DFT results

PET-OMat-S (machine-learned potential) gives the Co_Li^{0} defect in tetragonal LiScCoH5 (space group P4/nmm, tetragonal) (32-atom cell, from the pure elements) an E_form of 2.6 eV.

DFT-PBEsol predicts that the Vac_N^{0} defect (site 3 of 4) in monoclinic GeSi2N4 (space group Cc, monoclinic) (28-atom cell, from the pure elements) (remark: doubtful) has an E_form of 5.1 eV.